Task: estimate the HSE06 on r2SCAN geometries result for an O atom (bonded to 4 In; 3.99 Å from the defect) at an O vacancy (charge 0; the missing O was bonded to 2 In and 1 Ga; nearest metals Ga at 1.6 Å, In at 1.9 Å, In at 2.6 Å, Ga at 3.1 Å and In at 3.6 Å) in amorphous InGaO_x (In/Ga = 2/1) (remark: such values missed their lab check; a learned potential made the glass).
Answer: ¹⁷O quadrupole coupling constant (C_Q) 3.26 MHz

Q: What does transition-state theory on ωB97M-V//r2SCAN+rVV10 give for the reaction N-H* + SiCl4 → N-SiCl3* + HCl (first ligand exchange) on β-Si₃N₄(0001) surface with 6.0 NH₂/nm² and 6.0 NH/nm² (in-plane supercell area 1.50 nm²) (remark: r2SCAN+rVV10 missed its lab check on barriers; a lower path may exist)?
A: The decadic logarithm of the rate per available site in 1/s, from the gas phase over the barrier, at 1 Torr and 100 °C is 2.6, the decadic logarithm of the rate per available site in 1/s, from the gas phase over the barrier, at 1 Torr and 200 °C is 2.2, the decadic logarithm of the rate per available site in 1/s, from the gas phase over the barrier, at 1 Torr and 300 °C is 2.0 and the decadic logarithm of the rate per available site in 1/s, from the gas phase over the barrier, at 1 Torr and 400 °C is 1.9.

Q: What does r2SCAN+rVV10//rev-vdW-DF2 give for the reaction Ru(Me-amd)2(CO)2(g) + SiH4(g) → Ru(s) + SiH3N(C(CH3)(NCH3))(CH3)(g) + CH3NHCHCH2(g) + CH2NH(g) + 2 CO(g) (Me-amd: N,N'-dimethylacetamidinate) (remark: this method missed its lab check, putting depositions too far uphill)?
A: The reaction free energy at 300 °C with each gas at 1 bar is 0.00 eV.

Q: What does HSE06 ΔSCF on r2SCAN+rVV10 geometries give for a Zr atom (in C9H24N3O3Zr; bonded to 3 N, and to 2 O of the surface) of the adsorbed product of the step O-Zr(NEtMe)3* + O3 → O-Zr(NEtMe)2(NMeCHMe-OOOH)* (earlier: Zr(NEtMe)4 binds at O-H and loses NEtMe as HNEtMe) on SiO₂(101) (α-cristobalite, single SiOH: 4.9 nm⁻²) (0.61 nm⁻² coverage) (remark: not checked against measurements; the product may have lower forms; less sure for a transition metal in a compound)?
A: The core-level Zr 3d5/2 binding-energy shift (relative to Zr bonded to 4 N in gaseous Zr(NEtMe)4) is 0.86 eV.